First-principles data

Within HSE06, Hf1 N2 O4 Y2 Zr1 (C2) is found to have a calculated band-gap energy of 3.62 eV.
Within TM, Lu1 Se8 V2 Y1 (I-4) ((001) biaxial strain, ε = +0.75%) is found to have a calculated band-gap energy of 0.22 eV.
ordered ZnGa₀.₅Al₀.₅ (C2/m) (at 4 GPa) was studied in r²SCAN, where its DOS near E_F (about ±0.2 eV) equals 0.277 states/eV per atom and its average v_F equals 14.42 10⁵ m/s.
O6 S1 Si1 Sr1 (P312) was studied in HSE06 (remark: doubtful), where its directionally averaged hole effective mass (harmonic mean) equals 4.809 m_0.
Pt2Mo-type VNi₂ (Immm) (uniaxially strained by +3% along [001]) was studied in MEAM (force field) (remark: without LO-TO splitting), where its maximum zone-center phonon frequency (no LO-TO splitting) equals 368 1/cm.
C3 Nb2 Ta3 Ti1 (P3m1) was studied in PET-OMat-S (machine-learned potential), where its bulk modulus B_0 equals 208 GPa.
Cu1 La1 Pd1 Y1 (F-43m) was studied in SevenNet-0 (machine-learned potential), where its speed of sound (longitudinal, polycrystalline) equals 3.408 km s⁻¹, its transverse wave speed c_T in a polycrystalline solid equals 1.260 km s⁻¹ and its Debye temperature from elastic constants equals 149.6 K.
Within GFN1-xTB (tight binding), As1 B4 P2 Sb1 (P3m1) is found to have a C44 of 91.51 GPa, a ν_H of 0.192, a H_V (empirical estimate) of 17.72 GPa, a speed of sound (longitudinal, polycrystalline) of 8.096 km s⁻¹, a transverse wave speed c_T in a polycrystalline solid of 4.998 km s⁻¹ and a Debye temperature from elastic constants of 692.1 K.
Ag1 Ni3 (Pm-3m) (at the lattice parameters of Ni₃In) was studied in PBEsol, where its DOS near E_F (about ±0.2 eV) equals 1.491 states/eV per atom, its average v_F equals 2.298 10⁵ m/s, its electron spin polarization in an energy window around E_F equals -71.16 % and its largest atomic spin magnetic moment equals 0.524 μB.
Within PET-OMat-S (machine-learned potential), Pt1 Ta1 Tl1 (F-43m) is found to have a heat of formation of -0.06 eV/atom.
Within PET-MAD-S 1.6 (machine-learned potential), Cs2AlCl5 (P4/mmm) is found to have a volume per atom of 33.7 A^3/atom.
Cs1 K1 Na2 Te2 (P4mm) was studied in PBEsol+SOC (remark: doubtful: it includes the strain energy of another functional's geometry), where its heat of formation equals -0.98 eV/atom.
Within BEEF-vdW, Al1 Be1 Sc1 Se4 (I-4) is found to have an electron effective mass of 0.98 m_0.
Within r²SCAN, Sr2NiO3 (Immm) is found to have a lowest optical phonon frequency at Γ (imaginary shown as negative) of 126.2 1/cm.
Within r2SCAN+rVV10, Ca2 Ge2 Ni1 Ru1 (P-4m2) is found to have a calculated band-gap energy of 0.00 eV.
Within PBEsol, Rh1 Sn1 Sr1 (P4/nmm) is found to have a volume per atom of 25.0 A^3/atom.